a Si vacancy near the interface of SiO2 on Si0.75Ge0.25(110) strained to Si, 8.7 Å into the Si0.75Ge0.25 from interface 1, at a site bonded to 3 Ge + 1 Si / TASK (remark: one site in one model; one charge is only metastable; the same calculation in HSE06 missed its lab check) / (-2/-3) charge transition level above the VBM of Si<sub>0.75</sub>Ge<sub>0.25</sub> 1.11 eV